Compound & Space group & System & Functional & Remark & Result & experiment \\
\hline
ScRhTe & F-43m & - & PBEsol & without LO-TO splitting & top zone-centre optical mode 226 cm^-1 & - \\
GaN (gallium mononitride) & - & - & PBEsol & - & lowest q = 0 optical phonon frequency ν$_{opt}$ (minus sign if imaginary) 136.4 cm^-1; average lattice thermal conductivity at 300 K 224.4 W m-1 K-1; phonon thermal conductivity perpendicular to the c-axis at 300 K 225.7 W m-1 K-1; lattice thermal conductivity parallel to c (300 K) 222.0 W m-1 K-1; average κ$_L$ at 300 K (isotopically pure) 303.8 W m-1 K-1 & thermal conductivity = 2.3 W/(cm K) (bulk), thermal conductivity = 2 W/(cm K) (single crystal, 1e+18 carriers per cm³, in the basal plane, 298 K, n-type, laser flash), thermal conductivity = 2 W/(cm K) (single crystal, 1e+18 carriers per cm³, along c, 298 K, n-type, laser flash) \\
α-dilithium oxide & - & -1.5% biaxial strain in the (110) plane & HSE06+BSE & - & binding energy of the lowest zero-momentum exciton 0.981 eV; lowest bright exciton energy 6.292 eV; refractive index at 589 nm including excitonic effects 1.821 & unstrained Li2O (cubic, Fm-3m): refractive index = 1.644 (at 589 nm, 298 K) \\
NiSi2 & Fm-3m & - & PET-OMat-S (machine-learned potential) & without LO-TO splitting & top zone-centre optical mode 300 cm^-1 & - \\
orthorhombic Mg$_2$Zn$_3$Se$_4$Te & Imm2 & - & PBEsol & without LO-TO splitting & top zone-centre optical mode 328 cm^-1 & - \\
tetragonal TiPd$_2$ intermetallic & I4/mmm & +1% uniaxial strain along [100] & PBEsol & - & average DOS within approximately ±0.2 eV of the Fermi level 0.665 states/eV per atom; avg. Fermi velocity v$_F$ 3.288 10⁵ m/s; longitudinal stress in uniaxial tension (+) or compression (−) -2.621 GPa & - \\
cubic FeCoAl$_2$ intermetallic & Fm$\bar{3}$m & at 5 GPa & LDA & - & volume per atom 10.8 Å3/atom & - \\
PtCo3Al4 & P4/mmm & - & HSE06 & - & elastic constant C$_{33}$ 323.2 GPa; elastic constant C$_{44}$ 119.8 GPa; Poisson's ratio (Voigt–Reuss–Hill average) 0.245; polycrystalline longitudinal elastic wave velocity v$_l$ 6.658 km s⁻¹; v$_t$ (polycrystal) 3.869 km s⁻¹; Debye temperature Θ$_D$ from the average sound velocity 559.4 K & - \\
monoclinic MgCu$_2$SnSe$_3$Te & Cm & - & PET-OMat-S (machine-learned potential) & without LO-TO splitting & top zone-centre optical mode 274 cm^-1 & - \\
4Hb-tantalum disulphide & - & +1% biaxial strain in the (0001) plane & optB86b-vdW & - & theoretical E$_{gap}$ 0.00 eV & - \\
In5Al3P8 & Cm & on the lattice of In5Al3As8 & MACE-MPA-0 (machine-learned potential) & - & lowest q = 0 optical phonon frequency ν$_{opt}$ (minus sign if imaginary) 54.11 cm^-1 & - \\
orthorhombic TiCuZnAl intermetallic & Pmmm & - & PBEsol & - & average DOS within approximately ±0.2 eV of the Fermi level 0.685 states/eV per atom; avg. Fermi velocity v$_F$ 3.630 10⁵ m/s; Hill-averaged shear modulus G$_H$ 60.88 GPa; Young's modulus (Voigt–Reuss–Hill average) 157.3 GPa; Poisson's ratio (Voigt–Reuss–Hill average) 0.291; polycrystalline longitudinal elastic wave velocity v$_l$ 5.856 km s⁻¹ & - \\
monoclinic TeSe$_2$ & C2/m & +2% uniaxial strain along [001], other dimensions held & optB88-vdW & - & lowest q = 0 optical phonon frequency ν$_{opt}$ (minus sign if imaginary) -70.88 cm^-1 & - \\
tetragonal TaPd intermetallic & P4/mmm & - & BEEF-vdW & - & formation energy -0.23 eV/atom & - \\
monoclinic Y$_5$Ge$_2$O$_{12}$ & C2/m & - & r2SCAN & - & theoretical E$_{gap}$ 0.00 eV & - \\
TlCoCl3 & P63/mmc & -0.8% biaxial strain in the (10-10) plane & r2SCAN & doubtful: the cells may be in different spin or electronic states, so their differences needn't come from the stated change & strain energy -0.284 meV per atom; ⟨σ$_∥$⟩ (tension positive) -0.231 GPa & - \\